| formula | symmetry | theory | result |
|---|---|---|---|
| HfNb2Ir | F-43m | r2SCAN | unscreened Drude plasma frequency ħω_p 4.93 eV; lowest plasmon energy 14.37 eV; plasmonic FOM (−Re ε/Im ε) at 633 nm 0.05; solar absorptance αs (opaque) 34 %; T_vis of a 10 nm film 15 %; average imaginary part of the interband relative permittivity (800–2500 nm) 61 |
| Sc2Rh4Ir2B | I4/mmm | r2SCAN | Fermi-level DOS projected onto Sc 3d orbitals (per eV per Sc atom) 0.24; Fermi-level DOS projected onto Rh 4d orbitals (per eV per Rh atom) 0.51; Fermi-level DOS projected onto Ir 5d orbitals (per eV per Ir atom) 0.52; Fermi-level DOS projected onto B 2p orbitals (per eV per B atom) 0.13 |
| CaTiVO5 | C2/c | r2SCAN+U | ΔHf -3.0 eV per atom |
| ThFe2Si2 | I4/mmm | r2SCAN | imaginary dielectric function ε2 (interband only) at 3 eV 12; imaginary dielectric function ε2 (interband only) at 5 eV 9.3 |
| Sc2PdCuIn4 | Amm2 | r2SCAN | n(Sc 3d) per atom summed over filled states 1.8; DOS-weighted average of E − EF over occupied Sc 3d states -1.75 eV; n(Pd 4d) per atom summed over filled states 9.3; DOS-weighted average of E − EF over occupied Pd 4d states -3.69 eV; n(Cu 3d) per atom summed over filled states 9.7; DOS-weighted average of E − EF over occupied Cu 3d states -3.56 eV |
| ZrTeSeS | P21/m | r2SCAN+rVV10 | ρλ product along the least favorable axis 879 ×10⁻¹⁶ Ω m² |
| CaLa3Rh8 | R3m | r2SCAN | DOS at EF 0.61 per eV per atom |
| LiCuRhF6 | C2/c | r2SCAN | effective mass of electrons 48.00 m0 |
| NpI3Cl | Cmcm | HSE06 | theoretical minimum vertical gap between the valence and conduction bands 2.14 eV |
| Hf3NiZn2Al3 | P-62m | r2SCAN | density of states at the Fermi level with spin-orbit coupling 0.32 per eV per atom; cohesive energy with SOC 4.57 eV per atom |
| Mn2PdPt | I4/mmm | r2SCAN | mean atomic volume 15 Å³/atom |
| ScHf2Zr4 | R-3m | r2SCAN | Re εr at 633 nm wavelength -1.5; imaginary part of the dielectric function at 633 nm 27 |
| Bi3B5O12 | Pnma | r2SCAN+rVV10 | mean Bader effective charge QB of Bi 2.03 e; mean Bader effective charge QB of B 2.43 e; mean Bader effective charge QB of O -1.52 e |
| Sr2Pt2Al | C2/c | r2SCAN | Re εr at 633 nm wavelength -3.3; imaginary part of the dielectric function at 633 nm 15 |
| BaNiCuP2 | I-4m2 | r2SCAN | absorption cross section per particle volume (C_abs/V) for a small sphere immersed in water, 400 to 700 nm 22 μm²/μm³; absorption cross section per particle volume (C_abs/V) for a small sphere immersed in water, 700 to 1350 nm 15 μm²/μm³ |
| GaSBr | Pmn21 | r2SCAN+rVV10 shifted to the HSE06 gap | threshold energy for direct absorption of 1 per micrometer 3.50 eV; theoretical onset–gap separation (E_onset − E_gap) 0.19 eV; threshold energy for direct absorption of 10 per micrometer 4.43 eV; optical absorption coefficient for vertical transitions at a wavelength of 589 nm 0.00 per μm; theoretical maximum power conversion efficiency of a 0.5 μm thick solar cell from direct absorption 1.2 % |